| Crystal | Space group | Case | Theory | Result | measured |
|---|---|---|---|---|---|
| CaPt3O4 | Pm-3n | - | r2SCAN | volumetric mass density 11.71 g cm⁻³; energy relative to competing phases 27 meV atom⁻¹; cohesive energy (E<sub>coh</sub>) 5.05 eV atom⁻¹; density of states at the Fermi level 0.13 per eV per atom | - |
| CaPdCu<sub>2</sub>Zn<sub>2</sub> | Amm2 | - | r2SCAN | volumetric mass density 6.90 g cm⁻³; energy relative to competing phases 9 meV atom⁻¹; cohesive energy (E<sub>coh</sub>) 3.19 eV atom⁻¹; density of states at the Fermi level 0.38 per eV per atom | - |
| LaCBr | C2/m | - | r2SCAN | average volume per atom 26 Å3/atom | - |
| K<sub>5</sub>AuO<sub>2</sub>I<sub>2</sub> | Pbam | - | r²SCAN+rVV10 | volumetric mass density 4.15 g cm⁻³; energy relative to competing phases -36 meV atom⁻¹; cohesive energy (E<sub>coh</sub>) 3.12 eV atom⁻¹ | - |
| Ba3UO6 | P21/c | - | r2SCAN | average volume per atom 19 Å3/atom | - |
| rock-salt PbTe | Fm-3m | - | HSE06 | computed bandgap 1.2 eV | band gap = 0.31 eV (rock salt, 300 K) |
| YInS2 | R-3m | start: r²SCAN | GW (G0W0 from r²SCAN) | computed bandgap 1.9 eV | - |
| AuIn | P6<sub>3</sub>/mmc | - | r2SCAN | resistivity ρ at 300 K 11 μΩ-cm | - |
| Sc<sub>3</sub>RuC<sub>4</sub> | Immm | wavelength: 633, thickness: 10 | r2SCAN | C* 4; solar-weighted absorptance of a planar surface 53 %; visible light transmission (VLT) at 10 nm film thickness 30 %; spectral bandwidth of optical hyperbolicity 0.11 eV; difference in reflectivity between polarization directions at a wavelength of 633 nm 23 points; mean absorption cross section per unit volume of a small sphere in water at wavelengths from 400 to 700 nm 13.3 μm² per μm³ | - |
| Mg<sub>4</sub>O<sub>3</sub>(CN<sub>2</sub>) | R-3m | - | r2SCAN | E<sub>form</sub> -2.0 eV atom⁻¹ | - |
| Cs<sub>2</sub>NbO<sub>3</sub>F | Cm | - | HSE06 | computed bandgap 3.7 eV | - |
| YBiO<sub>2</sub>Br<sub>2</sub> | Pmma | - | r²SCAN+rVV10 | magnetic moment 0.0 μB/atom | - |
| SrMg2Cd | Cmcm | - | r²SCAN, from the optical spectrum | plasma frequency of the Drude term 4.23 eV | - |
| Ca2CuZn2P3 | P63/mmc | - | an independent-particle absorption spectrum (r²SCAN+rVV10, shifted to HSE06's gap) | theoretical maximum solar cell efficiency for a film 50 nm thick 2.5 %; birefringence at a wavelength of 589 nm 0.172; refractive index at 589 nm 3.59; computed blueshift of the optical absorption onset from the electronic band gap 1.45 eV | - |
| K<sub>3</sub>Au<sub>3</sub>As<sub>2</sub> | R-3m | - | HSE06 | computed lowest direct bandgap 1.61 eV | - |
| RbNbB6O12 | R-3c | gap: G0W0 | the Bethe-Salpeter equation (on r²SCAN's bands) | BSE binding energy of the lowest singlet exciton 1.997 eV; energy of the first bright exciton relative to the lowest singlet exciton 308 meV; energy of the first non-dark singlet exciton relative to the lowest singlet 0.000 meV; first bright exciton's total oscillator strength 0.17 per nm³; polarization-maximized oscillator strength of the lowest bright excitonic transition 0.3 per nm³; E(S<sub>1</sub>) − E(T<sub>1</sub>) 361.0 meV | - |